Compound & Symmetry & System & Theory & DOS near EF (about ±0.2 eV) [states/eV per atom] \\
\hline
Hg₂Pb₃Te₅ & No. 12 & +2.4% equibiaxial strain in (100), other strain components zero & PBE & 0.264 \\